Calculated properties

When a P-on-As substitution in trigonal Sc3AsS2 (space group P-3m1) (1/4 substitution) is calculated with SOGGA, the substitution energy is -0.40 eV.